Crystal; Functional; Nearest-neighbour B_ads–Ir_surf distance [Å]; B–B bond length in the adsorbate [Å]
adsorbed B2 on Ir(211); rev-vdW-DF2; 1.95; 1.61